- interstitial O near the interface of amorphous Al2O3 on amorphous InGaZnO4, 1.5 Å into the amorphous InGaZnO4 from interface 2, bonded to 1 In + 2 O at charge +2, bonded to 1 Al + 1 Ga + 1 In + 1 Zn at charge -2: TASK (remark: one site in one model; a metastable level in HSE06; the glass itself may hold the carrier; includes a wider rearrangement of the stack; not converged with the cell's size; its depth differs with its charge; the same calculation in HSE06 missed its lab check) defect level (-1/-2) above E$_V$ of a-InGaZnO$_4$ 0.53 eV
- missing O atom with N added, near the boundary of amorphous SiO$_2$ on amorphous InGaZnO$_4$, z = 6.4 Å into amorphous InGaZnO$_4$, with z = 0 at interface 1: TASK (remark: one site in one model; the glass itself may hold the carrier; the defect moves or rebonds away from this site; includes a wider rearrangement of the stack; an unsure charge correction; the same calculation in HSE06 missed its lab check) defect level (+5/+4) above E$_V$ of a-InGaZnO$_4$ 0.99 eV